{"compound": "magnesium-doped ZrO2, antipolar orthorhombic phase (Pbca), 3.12% of cation sites doped, 1.56% of oxygen sites vacant as compensation", "system": "clamped to the polar phase's (001) plane at -3% biaxial strain, in its own lowest orientation, one quasi-random Zr31MgO63 cell", "method": "r2SCAN+rVV10", "effective coordination number of Mg": 5.8, "mean bond length of Mg [Å]": 2.122, "effective coordination number of Zr": 6.7, "mean bond length of Zr [Å]": 2.138, "effective coordination number of O": 3.4, "mean bond length of O [Å]": 2.136}
{"compound": "magnesium-doped ZrO2, antipolar orthorhombic phase (Pbca), 9.38% of cation sites doped, 4.69% of oxygen sites vacant as compensation", "system": "stress-free, one quasi-random Zr29Mg3O61 cell", "method": "r2SCAN+rVV10", "effective coordination number of Mg": 5.4, "mean bond length of Mg [Å]": 2.107, "effective coordination number of Zr": 6.6, "mean bond length of Zr [Å]": 2.139, "effective coordination number of O": 3.4, "mean bond length of O [Å]": 2.139}
{"compound": "monoclinic HfO2, space group P21/c, doped with magnesium (3.12% of cation sites) and containing 1.56% compensating oxygen vacancies", "system": "clamped to the polar phase's (001) plane at +3% biaxial strain, in its own lowest orientation, one quasi-random Hf31MgO63 cell", "method": "r2SCAN+rVV10", "effective coordination number of Mg": 5.7, "mean bond length of Mg [Å]": 2.126, "effective coordination number of Hf": 6.6, "mean bond length of Hf [Å]": 2.127, "effective coordination number of O": 3.4, "mean bond length of O [Å]": 2.130}
{"compound": "rock-salt MgO supercell with 4 of its 16 Mg atoms replaced by Be", "system": "one quasi-random cell, (001) film at +2% biaxial strain, space group P1", "method": "r2SCAN+rVV10", "remark": "not checked against measurements", "effective coordination number of Mg": 5.7, "largest displacement of Mg from its ideal site [Å]": 0.27, "largest displacement of O from its ideal site [Å]": 0.31}
{"compound": "Hf0.5Zr0.5O2 (polar orthorhombic Pca2₁) doped with Mg on 3.12% of the cation sublattice and charge-balanced by vacancies on 1.56% of O sites", "system": "clamped to the polar phase's (001) plane at +2% biaxial strain, in its own lowest orientation, one quasi-random Zr16Hf15MgO63 cell", "method": "r2SCAN+rVV10", "effective coordination number of Mg": 5.1, "mean bond length of Mg [Å]": 2.096, "effective coordination number of Hf": 6.6, "mean bond length of Hf [Å]": 2.135, "effective coordination number of Zr": 6.5, "mean bond length of Zr [Å]": 2.150}
{"compound": "Hf0.5Zr0.5O2 (polar orthorhombic Pca2₁) doped with Mg on 9.38% of the cation sublattice and charge-balanced by vacancies on 4.69% of O sites", "system": "stress-free, one quasi-random Zr15Hf14Mg3O61 cell", "method": "r2SCAN+rVV10", "effective coordination number of Mg": 5.2, "mean bond length of Mg [Å]": 2.090, "effective coordination number of Hf": 6.3, "mean bond length of Hf [Å]": 2.115, "effective coordination number of Zr": 6.6, "mean bond length of Zr [Å]": 2.139}
{"compound": "tetragonal (P42/nmc) HfO2 with Mg on 6.25% of the cation sites and compensating vacancies on 3.12% of the O sites", "system": "stress-free, one quasi-random Hf30Mg2O62 cell", "method": "r2SCAN+rVV10", "remark": "the tetragonal cell is distorted, and is tetragonal only on average", "effective coordination number of Mg": 5.0, "mean bond length of Mg [Å]": 2.049, "effective coordination number of Hf": 6.7, "mean bond length of Hf [Å]": 2.132, "effective coordination number of O": 3.4, "mean bond length of O [Å]": 2.129}
{"compound": "Hf0.5Zr0.5O2 (polar orthorhombic Pca2₁) doped with Mg on 6.25% of the cation sublattice and charge-balanced by vacancies on 3.12% of O sites", "system": "(111) film at +2% biaxial strain, one quasi-random Hf15Zr15Mg2O62 cell", "method": "r2SCAN+rVV10", "effective coordination number of Mg": 4.8, "mean bond length of Mg [Å]": 2.069, "effective coordination number of Hf": 6.5, "mean bond length of Hf [Å]": 2.131, "effective coordination number of Zr": 6.5, "mean bond length of Zr [Å]": 2.150}
{"compound": "ZnO (wurtzite), Mg content 66.7% of cation sites", "system": "(0001) film at +2% biaxial strain, one quasi-random Mg32Zn16O48 cell", "method": "r2SCAN+rVV10", "effective coordination number of Mg": 4.0, "mean bond length of Mg [Å]": 1.978, "effective coordination number of Zn": 4.0, "mean bond length of Zn [Å]": 1.987, "effective coordination number of O": 4.0, "mean bond length of O [Å]": 1.981}
{"compound": "Mg-doped layered hexagonal ZnO (75% of cation sites, layers held flat)", "system": "stress-free, one quasi-random Mg36Zn12O48 cell", "method": "r2SCAN+rVV10", "effective coordination number of Mg": 4.9, "mean bond length of Mg [Å]": 2.033, "effective coordination number of Zn": 4.8, "mean bond length of Zn [Å]": 2.048, "effective coordination number of O": 4.9, "mean bond length of O [Å]": 2.037}
{"compound": "layered hexagonal (held flat) Al0.67Sc0.33N with Mg on 8.33% of the cation sites and Hf on 8.33% of the cation sites", "system": "stress-free, one quasi-random Al24Sc16Hf4Mg4N48 cell", "method": "r2SCAN+rVV10", "effective coordination number of Mg": 4.8, "mean bond length of Mg [Å]": 2.131, "effective coordination number of N": 4.5, "mean bond length of N [Å]": 2.043}
{"compound": "rutile TiO2 with 1 Mg for Ti and 2 F for O in 16 formula units", "system": "lowest arrangement found, stress-free, space group C2/m", "method": "r2SCAN+rVV10", "remark": "not checked against measurements", "effective coordination number of Mg": 6, "largest displacement of Mg from its ideal site [Å]": 0.00, "largest displacement of O from its ideal site [Å]": 0.06, "largest displacement of F from its ideal site [Å]": 0.06}